Calculated properties

DFT-r2SCAN run on InTiTaO6 [P-31c] finished: mean Bader charge (In) = 2.07 e, mean Bader charge (Ti) = 2.34 e, mean Bader charge (Ta) = 3.01 e, mean Bader charge (O) = -1.24 e
DFT-r2SCAN run on Ca2PtSn [P21/m] finished: mean Bader charge (Ca) = 1.38 e, mean Bader charge (Pt) = -1.76 e, mean Bader charge (Sn) = -1.00 e